Computed values

Calculations on the N-N pair (NO–NO) in baddeleyite (zirconium oxide) (charge -1, spin 1/2, on the O site with 4 Zr at a mean 2.21 Å and the O site with 4 Zr at a mean 2.21 Å, about Ci symmetry, nucleus: O with 3 Zr at 2.05 to 2.17 Å, 3.01 Å from the atom with the most spin, mean of 2 alike) with r²SCAN on HSE06 geometries (remark: this charge is never the stable one) yield a quadrupole coupling eQVzz/h of ¹⁷O of -0.52 MHz and a net spin on the atom (in its Voronoi cell) of 0.013 electrons.
With r²SCAN on HSE06 geometries, we obtain for the Sn-W pair (SnHf–WHf) in m-hafnium dioxide (charge +1, spin 1/2, about C1 symmetry, nucleus: O with 1 W at 1.97 Å and 2 Hf at 2.10 to 2.17 Å, 1.97 Å from the atom with the most spin) a quadrupole coupling eQVzz/h of ¹⁷O of -2.77 MHz and a net spin on the atom (in its Voronoi cell) of 0.037 electrons.
With r²SCAN on HSE06 geometries, we obtain for interstitial Ta in alpha-Al2O3 (space group R-3c) (charge -1, spin 1, about C1 symmetry, nucleus: O with 4 Al at 1.82 to 2.14 Å, 3.23 Å from the atom with the most spin) (remark: this charge is never the stable one; the ground state is unsure) a quadrupole coupling eQVzz/h of ¹⁷O of 2.34 MHz and a net spin on the atom (in its Voronoi cell) of 0.053 electrons.